DFT results

HSE06 ΔSCF on r2SCAN+rVV10 geometries gives a C atom (in C5H7O2, which has no bond to the surface; bonded to H and 2 C) of reacted acetylacetone (enol) (split into C5H7O2 (with no bond to the surface) and H (on N)) on β-Si3N4(10-10) surface with 4.5 NH2 and 4.5 NH groups per nm² (adsorption density 0.76 nm⁻²) (remark: not checked against measurements; other products may be lower) a core-level C 1s binding-energy shift (relative to C bonded to H and 2 C in gaseous Hacac) of -2.10 eV.

r2SCAN+rVV10//rev-vdW-DF2 predicts that the surface reaction N2O* → N2* + O* over Rh(111) in the presence of 1.9 adsorbed acac groups per nm² (1.57 nm² cell, acac: acetylacetonate) (remark: the same calculation in rev-vdW-DF2 missed its lab check on clean surfaces' barriers; the slab's lower magnetic state isn't used) has an activation barrier from the adsorbed reactant of 0.12 eV, a reverse activation barrier from the separately adsorbed products of 2.78 eV and an energy of the transition state relative to the gas-phase reactant of -0.70 eV.

r2SCAN+rVV10 predicts that the band of the bend of OH bonded to Si (mixed with the Si-O stretch of OH bonded to Si; motion of the slab's own bonds; the 3rd highest in wavenumber of 3 such; one mode per cell) at the reacting site after the step Hf-O-H* + ZnEt2 → Hf-O-ZnEt* + C2H6 (earlier: HfCl4 binds at O-H and loses Cl as HCl, then H2O replaces the grafted group's Cl with OH, releasing HCl (three times)) on α-cristobalite SiO2(101) surface with 4.9 single silanol groups per nm² (cell area 1.6 nm²) (remark: the product may have lower forms) has a share of the named motion in the band of 62 %.

r2SCAN gives vanadium metal (V) (Im-3m) (under uniaxial tension along [111], all other stress components relaxed) (remark: this method missed its lab check; in r2SCAN an instability sets in before the peak) an ideal tensile strength (first peak of the true stress) of 33.9 GPa and a ratio of the ideal strength to the Young's modulus of 0.874.

PBE0-D3(BJ) on r2SCAN+rVV10 geometries predicts that the reaction Zr-O + NH3 → Zr-NH2 + H-O of one molecule with one Zr-O bond in amorphous-phase Zr2Al2O7 (for one 2.02 Å bond chosen as representative, with 7 O around the Zr under attack and 1 Al plus 2 Zr around the leaving O, at 106° and 121° to the bond) (remark: barely checked against measurements; a learned potential made the glass; other bonds change too; probably about 0.2 eV too low, to judge by coupled cluster on molecules; the search is unsure in glasses with a metal; the attacked bond doesn't fully break; includes a lasting rearrangement of the glass) has a transition-state energy (relative to the free gas and the empty glass) of 3.05 eV.

LAK on r2SCAN geometries gives an O atom (bonded to 2 In and 2 Zn; 2.85 Å from the defect) at an O vacancy holding one H (charge +1; as H on metal; the missing O was bonded to 1 In and 3 Zn; nearest metals Zn at 2.0 Å, In at 2.2 Å, Zn at 2.3 Å, In at 3.0 Å and Zn at 3.1 Å) in amorphous oxide of In and Zn in the atomic ratio 1:1 (remark: such values missed their lab check; a learned potential made the glass; includes a lasting rearrangement of the glass) a quadrupole coupling C_Q of ¹⁷O of -1.29 MHz.

ωB97M-V//ωB97X-D3(BJ) predicts that gaseous In(NHtBu)2 (name: bis(tert-butylamido)indium) (remark: not checked against measurements) has an adiabatic ionization energy of 5.93 eV.

r2SCAN predicts that an O atom (neighbours Ga at 1.84 Å (which has 4 O), Ga at 1.91 Å (5 O), In at 2.37 Å (5 O), In at 2.39 Å (6 O); 3.91 Å from the defect) at an O vacancy holding one H (charge -1; as H on metal; the missing O was bonded to 2 In, 1 Ga and 1 Zn; nearest metals In at 1.7 Å, Zn at 2.2 Å, Ga at 2.3 Å, In at 3.1 Å and Ga at 3.4 Å) in In-Ga-Zn oxide (amorphous, 2:3:1 metal atomic ratio) (remark: such values missed their lab check; a learned potential made the glass; it may ionize in a larger cell; metals trap two of the electrons, and in HSE06 such forms are almost never as stable as charge +1) has a quadrupole coupling C_Q of ¹⁷O of 2.59 MHz and a field-gradient asymmetry η of 0.45.